First-principles data

crystal & system & functional & remark & result \\
\hline
gaseous PH2(hmds) & name: (bis(trimethylsilyl)amino)phosphine & ωB97M-V//ωB97X-D3(BJ) & not checked against measurements; the ion is at best metastable & adiabatic electron affinity (the anion is in loosely held pieces) -0.43 eV; anion vertical detachment energy (the anion is in loosely held pieces) 2.24 eV \\
surface reaction AlCl_ad → Al_ad + Cl_ad on the Al termination of Ni2Al3(10-11) & - & RPBE//rev-vdW-DF2 & this method puts whole depositions too far uphill & reaction energy (each species adsorbed separately) -0.12 eV \\
substitutional nitrogen impurity (N_O) in amorphous In-Ga-Zn-O of composition In:Ga:Zn = 2:2:1 & averaged over sites & DD-PBE0 & a learned potential made the glass; not checked against measurements, and a related check on crystals missed; a single hole may be bound too weakly & effective correlation energy U 0.21 eV \\
ZB InP & Be_In–P_In, most stable geometry for each charge state & HSE06 & - & relaxation volume (charge 0) -36.5 Å³; slope of the formation energy with tensile biaxial strain in the (001) plane (charge 0, minimum over orientations) 141 meV/%; slope of the formation energy with tensile biaxial strain in the (001) plane (charge 0, maximum over orientations) 150 meV/%; slope of the formation energy with tensile strain under uniaxial stress along [110] (charge 0, minimum over orientations) 34 meV/%; slope of the formation energy with tensile strain under uniaxial stress along [110] (charge 0, maximum over orientations) 105 meV/% \\